1. Ru(Me-amd)2(CO)2 adsorbed on Ru(0001) precovered with 13.2 Al per nm², 1.59 nm² cell, Me-amd: N,N'-dimethylacetamidinate: rev-vdW-DF2 (remark: the search may have missed a lower arrangement of the layer) closest N(ads)–Al(surf) contact 2.00 Å, closest C(ads)–Al(surf) contact 2.04 Å, closest O(ads)–Al(surf) contact 1.84 Å, maximum Ru-N bond length within the adsorbate 2.41 Å, maximum C-N bond length within the adsorbate 1.48 Å, adsorbate C–C bond length 1.50 Å
2. wurtzite Al0.67Sc0.33N(0001) capacitor with short-circuited Mo(110) electrodes, 8 cation planes thick, ordered alloy with zigzag chains of the rarer cation, bcc Mo strained to fit the film, abrupt single-domain model, with Pt in place of the metal of the electrode's first plane at its top interface, polarized away from the top interface, planes counted from the interface that the polarization points away from: r²SCAN+rVV10 (remark: not checked against measurements; an electrode reconstructed) out-of-plane polar shift between the cation and anion sublattices at cation layer 1 0.45 Å, out-of-plane polar shift between the cation and anion sublattices at cation layer 2 0.48 Å, out-of-plane polar shift between the cation and anion sublattices at cation layer 3 0.48 Å, out-of-plane polar shift between the cation and anion sublattices at cation layer 4 0.49 Å, out-of-plane polar shift between the cation and anion sublattices at cation layer 5 0.49 Å, out-of-plane polar shift between the cation and anion sublattices at cation layer 6 0.49 Å
3. the reaction CH3CHCH2* → CH2CHCH2* + H* on Si-terminated PtSi(011) (axes b < a < c) precovered with 15.8 Si per nm², 1.58 nm² cell: rev-vdW-DF2 (remark: this method missed its lab check on clean surfaces' barriers; the surface itself rearranges; the barrier may be too high, as the path starts above the reactants' lowest state; the search may have missed a lower arrangement of the layer) activation energy (E_a) relative to the adsorbed reactant state 1.93 eV
4. bare (111)-oriented palladium surface, surface Pd atom (bonded to 9 Pd, and to O of the adsorbate; 0.1 Å above the adsorbate-free surface's top heavy atom) beside intact adsorbed acetic acid, areal coverage of 0.95 per square nanometer: r²SCAN on r²SCAN+rVV10 geometries Bader effective charge of palladium in the ground state 0.14 e, Bader atomic charge q(Pd) in the core-hole final state, hole charge counted 0.28 e
5. non-crystalline In–Ga–Zn oxide with [In]:[Ga]:[Zn] = 3:2:1, O atom (of a hydroxyl; neighbours Ga at 1.96 Å (which has 4 O), Zn at 2.07 Å (4 O), Ga at 2.09 Å (4 O); H at 0.980 Å; 0.98 Å from the defect) at interstitial H (charge -1; as a hydroxyl; nearest metals Ga at 2.3 Å, Ga at 2.6 Å, Zn at 2.6 Å, Ga at 2.7 Å and In at 2.9 Å): r2SCAN meta-GGA (remark: not checked against measurements; a learned potential made the glass; it may ionize in a larger cell; metals trap two of the electrons, and in HSE06 such forms are almost never as stable as charge +1; without the cell's charged background, about 0.2 eV higher per unit of positive charge; with the core hole its sign may differ) initial-state O 1s binding energy relative to the average for oxygen in the defect-free film 1.64 eV, initial-state ΔBE(O 1s) vs. the same atom without the defect 1.50 eV
6. quartz (silica) (P3221), Na–Zr complex (Na_i–Zr_Si), charge 0, spin 1/2, about C1 symmetry, nucleus: O with 2 Si at 1.62 to 1.63 Å, 3.32 Å from the atom with the most spin: r²SCAN on HSE06 geometries (remark: this charge is never the stable one) ¹⁷O quadrupolar coupling constant C_Q -5.17 MHz, site spin magnetisation (Voronoi-cell integration) 0.024 electrons
7. pre-reactive complex in the gas-phase reaction of ReF6 with (CH3)2NNH2 forming Re(CH3N(CH3)NH)F5 and HF, spin doublet: PBE0-D3(BJ)//ωB97X-D3(BJ) (remark: not checked against measurements; strong spin-orbit coupling is left out) ΔH_298 with respect to the isolated reactants -66.7 kJ mol⁻¹
8. Ga2O3 in the amorphous phase, Ga atom (bonded to 4 O at 1.82 to 1.86 Å), melt-quench model no. 5, without defects: LAK on r²SCAN geometries (remark: such values missed their lab check; a learned potential made the glass) quadrupole interaction constant C_Q of the ⁷¹Ga nucleus 11.5 MHz